crystal & system & method & remark & result \\
\hline
bare Ru(0001) & reaction Ru(tmm)(CO)3 → C7H5O3Ru* + H* (by C-H scission; Ru(tmm)(CO)3 = tricarbonyl(trimethylenemethane)ruthenium) at a full inhibitor layer of butanoic acid (bound by nPrCOOH → C4H7O2* + ½ H2; 6.3 per nm²), 1.57 nm² cell & optB88-vdW//r2SCAN+rVV10 & not checked against measurements; from a constrained structure, not a true saddle; the inhibitors move aside, over an unknown barrier & transition-state energy referenced to the reactants at infinite separation 7.05 eV; reaction barrier from the adsorbed state 7.51 eV; ΔE$_{TS}$, inhibited minus uninhibited surface, each at its best site 9.77 eV \\
amorphous HfO2 with 6.7 OH per nm² & reaction O-H* + HfCp(NMe2)3 → O-Hf(C5H5)(NMe2)2* + HNMe2 (HfCp(NMe2)3 = (cyclopentadienyl)tris(dimethylamido)hafnium) at a full inhibitor layer of trimethoxy(phenyl)silane (bound by SiPh(OMe)3 + H* → SiC8H11O2* + CH4O; 2.5 per nm²), 1.19 nm² cell & r2SCAN+rVV10 & not checked against measurements; a structure isn't fully relaxed; from a constrained structure, not a true saddle; one patch of a glass that a learned potential made & transition-state energy referenced to the reactants at infinite separation 5.08 eV; reaction barrier from the adsorbed state 5.87 eV; ΔE$_{TS}$, inhibited minus uninhibited surface, each at its best site 6.81 eV \\
bare W(110) & reaction MoO2(acac)2 → MoO(acac)2* + O* (MoO2(acac)2 = bis(acetylacetonato)dioxomolybdenum) at a full inhibitor layer of acetic acid (bound by AcOH → C2H3O2* + ½ H2; 7.4 per nm²), 1.48 nm² cell & r2SCAN+rVV10 & not checked against measurements; from a constrained structure, not a true saddle; the inhibitors move aside, over an unknown barrier & transition-state energy referenced to the reactants at infinite separation 3.80 eV; reaction barrier from the adsorbed state 4.62 eV; ΔE$_{TS}$, inhibited minus uninhibited surface, each at its best site 10.06 eV \\
pristine TiN(100) & reaction Si2Cl6 → Si(SiCl3)Cl2* + Cl* at a full inhibitor layer of butanethiol (bound by BuSH → C4H9S* + ½ H2; 5.6 per nm²), lateral cell area: 1.78 nm² & r2SCAN+rVV10 & not checked against measurements; from a constrained structure, not a true saddle; the reference layer relaxed to a lower form & transition-state energy referenced to the reactants at infinite separation 3.48 eV; reaction barrier from the adsorbed state 3.84 eV; ΔE$_{TS}$, inhibited minus uninhibited surface, each at its best site 6.42 eV \\
bare Cu(111) surface & reaction [C5H4N]* + Ru(chd)(CO)3 → [C5H4N]Ru(chd)(CO)2* + CO (Ru(chd)(CO)3 = tricarbonyl(1,3-cyclohexadiene)ruthenium) at a full inhibitor layer of pyridine (bound by pyridine → C5H4N* + ½ H2; 4.7 per nm²), lateral cell area: 1.48 nm² & rev-vdW-DF2//r2SCAN+rVV10 & not checked against measurements; a surface atom is drawn up, over an unknown barrier; from a constrained structure, not a true saddle & transition-state energy referenced to the reactants at infinite separation 2.95 eV; reaction barrier from the adsorbed state 3.32 eV \\